- HfZrO4 [#2], platinum in an interstitial position (Pt_i), alloy with ordered site occupancies: G0W0@r2SCAN + r2SCAN relaxation energies (remark: a lower state may be missing; spin-orbit coupling matters here, and is left out; less sure for a partly filled d or f shell; the host's gap may be too narrow; not converged with the cell's size; not checked against measurements) transition level above valence band (+2/0) 3.36 eV, transition level above valence band (0/-2) 4.45 eV
- aqueous cleavage of the Si-H bond of SiH2(NH2)-H (a cluster model of hydrogen-rich nitride or polysilazane) by HF, 3 extra explicit H2O, [etchant] = 1 M, associative pathway: ωB97M-V/SMD//B3LYP-D4 (remark: this method missed its lab check; probably overstates the barrier, as another protonated group would leave first) gas-phase electronic part of the Gibbs energy barrier at 25 °C 143.5 kJ/mol, continuum solvation part of the Gibbs energy barrier at 25 °C -44.6 kJ/mol, zero-point part of the Gibbs energy barrier at 25 °C -6.6 kJ/mol, thermal enthalpy part of the Gibbs energy barrier at 25 °C -8.6 kJ/mol, entropic (-TΔS) part of the Gibbs energy barrier at 25 °C 19.1 kJ/mol
- Hf substituting for Zr at the 180° domain wall on (010) in ferroelectric orthorhombic (Pca2_1) Hf0.5Zr0.5O2, wall propagation with O ions staying in their original cation tetrahedra, tetragonal pattern conserved, in-register polar layers, layer-by-layer cation alternation along the c axis, defect in charge state 0 at (0.5, 0, 0.5) of the nonpolar parent phase's cell, 1 defect per 53 Å² of domain wall: LDA on r2SCAN+rVV10 geometries (remark: not checked against measurements; may be far too low, as this method favours a form midway through the step) barrier for the wall to step through the defect (easier direction) 0.105 eV, barrier for the wall to step through the defect (harder direction) 0.138 eV, barrier for the same area of wall without the defect 0.080 eV
- NH4⁺-assisted Ta–O cleavage by aqueous HF2⁻ in the TaO(OH)2-OTaO(OH)2 model of Ta2O5, 3 extra explicit H2O, [preassociated etchant] = 1 M, via initial coordination of the entering group to the metal: ωB97M-V/C-PCM//B3LYP-D4 (remark: this method missed its lab check; the change with temperature is unreliable; rough, as its top isn't a saddle; the metal has fewer neighbors than in many solids, so may react far more easily than its film; the metal may hold too few waters; ωB97M-V's barriers on metals are below measured ones; forms with a further bridge, which can be much lower, were left out) log10 of the Eyring rate per bond in s⁻¹ (80 °C, 1 mol/L of preassociated etchant) 1.7
- TiN(111) with a full monolayer of NH in the next-layer N positions, reaction N-TiCl3* + N2H4 → N-TiCl2(NHNH2)* + HCl (co-reactant's ligand exchange; following N-H* + TiCl4 → N-TiCl3* + HCl; the grafted Ti is bonded to one N and two NH of the surface), slab model with a 0.93 nm² lateral cell: transition-state theory on r2SCAN+rVV10 (remark: this method missed its lab check on barriers; the products lie above the transition state) log10 of the rate constant of crossing the barrier in s⁻¹ (from the adsorbed state, 400 °C) 2.1
- surface reaction HCHO_ads → HCO_ads + H_ads on Rh(111) with 6.0 × 10¹⁴ cm⁻² of preadsorbed Cl, slab area 1.01 × 10⁻¹⁴ cm² per cell: rev-vdW-DF2 C-H distance in the transition state (breaking bond) 1.44 Å, magnitude of the transition state's imaginary frequency (rigid slab) 483 cm-1, net Bader charge on the adsorbate in the transition state -0.29 e, zero-point correction to the forward barrier -0.12 eV
- hydroxylated (-111) surface of monoclinic ZrO2, bearing 4.5 bridging OH groups per square nanometre, reaction O-H* + SiH(NMe2)3 → O-SiH(NMe2)2* + HNMe2 (first ligand exchange), slab model with a 1.33 nm² lateral cell: RPBE//r2SCAN+rVV10 (remark: r2SCAN+rVV10 missed its lab check on barriers; a more strongly bound state lies off this path) activation barrier (largest rise from a minimum to a saddle) 1.20 eV
- amorphous indium gallium zinc oxide with an atomic ratio of In:Ga:Zn = 2:1:3, O atom (bonded to 2 In and 1 Zn; 2.75 Å from the defect) at interstitial H (charge -1; as H on metal; nearest metals In at 1.9 Å, In at 2.5 Å, In at 2.5 Å, Zn at 2.5 Å and Ga at 2.7 Å): DFT (r2SCAN) (remark: such values missed their lab check; a learned potential made the glass; usually not the lowest form at this charge) quadrupole coupling C_Q of ¹⁷O 3.98 MHz, field-gradient asymmetry η 0.66
- pristine MgO (100) facet, Al atom (bonded to O and 2 C, and to O of the surface) of intact adsorbed AlMe2(OiPr), adsorbed at a surface density of 0.71 × 10¹⁴ per cm²: r2SCAN ΔSCF on r2SCAN+rVV10 geometries (remark: not checked against measurements) core-level Al 2p3/2 binding-energy shift (relative to Al bonded to O and 2 C in gaseous AlMe2(OiPr)) -2.16 eV, initial-state part of the Al 2p3/2 shift (relative to Al bonded to O and 2 C in gaseous AlMe2(OiPr)) -1.09 eV, final-state (screening) part of the Al 2p3/2 shift (relative to Al bonded to O and 2 C in gaseous AlMe2(OiPr)) -1.07 eV
- LaAlO3 glass, reaction La-O + CH3OH → La-OCH3 + H-O of one molecule with one La-O bond, single representative site, r(La–O) = 2.33 Å, 7 O on the attacked La, 1 Al + 2 La on the leaving O, angles to the bond 98°/131°: PBE0-D3(BJ) on r2SCAN+rVV10 geometries (remark: a learned potential made the glass; the attacked bond doesn't fully break; a higher saddle may lie on the way) calculated gap of the cell at Γ (at the transition state) 5.91 eV
- amorphous indium gallium zinc oxide with an atomic ratio of In:Ga:Zn = 1:1:2, O atom (neighbours Zn at 1.91 Å (which has 3 O), Ga at 1.92 Å (4 O), In at 2.22 Å (6 O), Zn at 2.30 Å (3 O); 2.72 Å from the defect) at an O vacancy holding one H (charge -1; as H on metal; the missing O was bonded to 1 In and 3 Zn; nearest metals Zn at 1.7 Å, In at 1.8 Å, Zn at 2.2 Å, Zn at 2.5 Å and Zn at 3.5 Å): r2SCAN ΔSCF (remark: not checked against measurements; a learned potential made the glass; it may ionize in a larger cell; metals trap two of the electrons, and in HSE06 such forms are almost never as stable as charge +1; without the cell's charged background, about 0.2 eV higher per unit of positive charge) core-level O 1s binding-energy shift (relative to its element's mean in the defect-free film) 0.29 eV
- gas-phase dissociation RhCp(vtms)⁺ → Rh(vtms) + Cp⁺, vtms: vinyltrimethylsilane: ωB97M-V//ωB97X-D3(BJ) (remark: not checked against measurements) dissociation energy at 0 K 5.53 eV